At the r2SCAN+rVV10//rev-vdW-DF2 level, the reaction Ir(EtCp)(chd)* → Ir(EtCp)* + chd* on Ir(211) precovered with 5.5 H per nm² (1.82 nm² cell, chd: 1,3-cyclohexadiene) (remark: the same calculation in rev-vdW-DF2 missed its lab check on clean surfaces' barriers; DFT didn't follow the whole path; the saddle is mainly another motion than the bond's breaking; the clean surface's value is doubtful) shows a change in apparent activation energy relative to the clean surface, both measured from the gas phase of 2.18 eV. At the RPBE//rev-vdW-DF2 level, the reaction (CH3)2NNH2* → N(CH3)2* + NH2* on Mo(110) precovered with 2.3 acac per nm² (1.75 nm² cell, acac: acetylacetonate) (remark: the layer has a lower arrangement that the search missed; the clean surface's cell may differ in width) shows a change in apparent activation energy relative to the clean surface, both measured from the gas phase of 1.37 eV. At the rev-vdW-DF2 level, the reaction Ru(CH2CHCHCH2)(PhEt)* → Ru(CH2CHCHCH)(PhEt)* + H* on Ru(0001) precovered with 7.5 CO per nm² (1.59 nm² cell, PhEt: ethylbenzene) (remark: this method missed its lab check on clean surfaces' barriers; the clean surface was searched harder than the layer) shows a change in apparent activation energy relative to the clean surface, both measured from the gas phase of 1.39 eV. According to RPBE//rev-vdW-DF2, the reaction SiHCl3* → SiCl3* + H* on Si-terminated C54-TiSi2(111) precovered with 3.9 (Cp) per nm² (in-plane cell area 1.82 nm²) (remark: the layer has a lower arrangement that the search missed; DFT didn't follow the whole path; the saddle is mainly another motion than the bond's breaking; the clean surface's cell may differ in width; the clean surface's value is doubtful; it binds differently on the clean surface) has a change in apparent activation energy relative to the clean surface, both measured from the gas phase of 2.06 eV. At the r2SCAN+rVV10//rev-vdW-DF2 level, Si2H6* + F* → SiH3SiH2* + HF* on Mo3Si(110) (Si termination, precovered with 14.8 F per nm²) (in-plane cell area 1.35 nm²) (remark: the same calculation in rev-vdW-DF2 missed its lab check on clean surfaces' barriers; the layer has a lower arrangement that the search missed; the barrier may be too high, as the path starts above the reactants' lowest state; the surface itself rearranges; the layer rearranges into a higher form than its reference, and a lower one may exist; may include a further rebuilding of the surface; the clean surface was searched harder than the layer; it binds differently on the clean surface) shows a change in apparent activation energy relative to the clean surface, both measured from the gas phase of 2.65 eV. According to r2SCAN+rVV10//rev-vdW-DF2, the reaction Rh(acac)(cod)* → Rh(acac)* + cod* on Rh(111) precovered with 15.9 Zn per nm² (1.57 nm² cell, acac: acetylacetonate, cod: 1,5-cyclooctadiene) (remark: the same calculation in rev-vdW-DF2 missed its lab check on clean surfaces' barriers; the clean surface's value is doubtful; only an estimate, as no saddle converged; the slab's lower magnetic state isn't used; it binds differently on the clean surface) has a change in apparent activation energy relative to the clean surface, both measured from the gas phase of 2.17 eV. According to RPBE//rev-vdW-DF2, the reaction Co(tmeda)Cl2* → Co(CH3N(CH3)CH2CHN(CH3)CH3)Cl2* + H* on Si-terminated CoSi2(111) precovered with 8.1 Cl per nm² (1.49 nm² cell, tmeda: tetramethylethylenediamine) (remark: the barrier may be far too high, as the path may not begin at the reactant's lowest pose; the surface itself rearranges; the clean surface was searched harder than the layer; it binds differently on the clean surface; the clean surface's value is doubtful) has a change in apparent activation energy relative to the clean surface, both measured from the gas phase of 2.46 eV. According to rev-vdW-DF2, the reaction MoI4* + H* → MoI3* + HI* on Si-terminated tetragonal MoSi2(112) precovered with 7.3 H per nm² (in-plane cell area 1.24 nm²) (remark: this method missed its lab check on clean surfaces' barriers; the surface itself rearranges; the layer rearranges into a higher form than its reference, and a lower one may exist; the clean surface was searched harder than the layer; only an estimate, as no saddle converged) has a change in apparent activation energy relative to the clean surface, both measured from the gas phase of 1.94 eV. According to rev-vdW-DF2, AlH(CH3)2* → AlH(CH3)* + CH3* on Cp-precovered (2.4 nm⁻²) Al/Ni-terminated NiAl(110) (in-plane cell area 1.64 nm²) (remark: this method missed its lab check on clean surfaces' barriers; the search may have missed a lower arrangement of the layer; the clean surface's cell may differ in width) has a change in apparent activation energy relative to the clean surface, both measured from the gas phase of 0.29 eV. At the optB88-vdW//rev-vdW-DF2 level, the reaction SiHCl3* → SiHCl2* + Cl* on Si-terminated IrSi(011) (axes b < a < c) precovered with 3.8 PF3 per nm² (in-plane cell area 1.57 nm²) (remark: the same calculation in rev-vdW-DF2 missed its lab check on clean surfaces' barriers; a lower path, on which other bonds change too, may exist; the clean surface's value is doubtful) shows a change in apparent activation energy relative to the clean surface, both measured from the gas phase of 1.17 eV. At the RPBE//rev-vdW-DF2 level, SiH3CH3* → CH3* + SiH3* over NiSi(111) terminated by Ni and Si, Cl precoverage 6.9 nm⁻² (in-plane cell area 1.16 nm²) (remark: the barrier may be too high, as the path starts above the reactants' lowest state; the saddle has no imaginary mode on a rigid slab; the layer rearranges into a higher form than its reference, and a lower one may exist; the clean surface was searched harder than the layer; it binds differently on the clean surface) shows a change in apparent activation energy relative to the clean surface, both measured from the gas phase of 1.30 eV. According to r2SCAN+rVV10//rev-vdW-DF2, the reaction SiH2I2* → SiHI2* + H* on Si-terminated NiSi2(111) precovered with 15.6 Si per nm² (1.15 nm² cell) (remark: the same calculation in rev-vdW-DF2 missed its lab check on clean surfaces' barriers; a lower path, on which other bonds change too, may exist; only an estimate, as no saddle converged; it binds differently on the clean surface) has a change in apparent activation energy relative to the clean surface, both measured from the gas phase of -0.12 eV. At the RPBE//rev-vdW-DF2 level, the reaction SiH3N(CH3)2* → N(CH3)2* + SiH3* on Si-terminated PtSi(011) (axes b < a < c) precovered with 3.8 CH3 per nm² (1.58 nm² cell) shows a change in apparent activation energy relative to the clean surface, both measured from the gas phase of 0.56 eV. According to RPBE//rev-vdW-DF2, the elementary step TaI5* → TaI4* + I* on the Si termination of TaSi2(10-12) at 13.8 nm⁻² H precoverage (in-plane cell area 1.53 nm²) (remark: the surface itself rearranges; the layer rearranges into a higher form than its reference, and a lower one may exist; the clean surface was searched harder than the layer; it binds differently on the clean surface; the clean surface's value is doubtful) has a change in apparent activation energy relative to the clean surface, both measured from the gas phase of 2.34 eV. According to RPBE//rev-vdW-DF2, the reaction SiH3N(CH3)2* → N(CH3)2* + SiH3* on Si-terminated tetragonal WSi2(112) precovered with 4.8 CH3 per nm² (1.24 nm² cell) (remark: the layer rearranges into a higher form than its reference, and a lower one may exist; it binds differently on the clean surface) has a change in apparent activation energy relative to the clean surface, both measured from the gas phase of 2.18 eV. At the rev-vdW-DF2 level, the reaction AlH(CH3)2* → Al(CH3)2* + H* on Al/Ir-terminated IrAl(110) precovered with 7.8 CH3 per nm² (1.02 nm² cell) (remark: this method missed its lab check on clean surfaces' barriers; the surface itself rearranges; the layer rearranges into a higher form than its reference, and a lower one may exist; the clean surface was searched harder than the layer; it binds differently on the clean surface; the clean surface's value is doubtful) shows a change in apparent activation energy relative to the clean surface, both measured from the gas phase of 2.87 eV.